DFT results

Compound, Space group, Case, Method, Remark, Work function φ [eV]
YMn₂Ge₂, I4/mmm, "(100)-oriented surface, 3.9 Å thick", DFT-r2SCAN, doubtful, 4.11
SrPdSb, P6̄m2, "(112̄0)-oriented surface, 11.3 Å thick", r2SCAN+D3(BJ)-ATM+SOC, -, 3.88
PtCu₂, -, "(001)-cut slab, approx. thickness 11 Å, Fe instead of the outermost Cu", DFT-r2SCAN, -, 4.84
Ba₂AuO₄, I4/mmm, "(001)-oriented surface, 12.9 Å thick", DFT-HSE06, doubtful, 3.10
Li₂ZnSi, P6₃/mmc, "(0001)-oriented surface, 8.1 Å thick", rVV10, -, 2.43
ZrCoNiSn, F-43m, "(110) surface, 11.0 Å film", TM, -, 4.01
PdNiF₂, R3̄m, "(112̄0)-oriented surface, 4.3 Å thick", DFT-r2SCAN, -, 3.89
Sr₆MgAg, -, "(100)-cut slab, film thickness ca. 9 Å, Miller indices {110} in the underlying tetragonal lattice, Zn substitution at the outermost Mg positions", DFT-r2SCAN, -, 2.59
Rh₂Pt, P3̄m1, "(0001)-oriented surface, 19.9 Å thick", optB86b-vdW, -, 5.47
Pt2B, Pnnm, "(010) surface, 5.6 Å film", DFT-HSE06, -, 5.07
Zr2Ti2N3, C2/m, "(001) surface, 10.2 Å film", HSE12, -, 3.49
double perovskite Sr₂IrCuO₆, -, "(100)-oriented surface, 10.6 Å thick", DFT-r2SCAN, not the ground state; doubtful, 5.28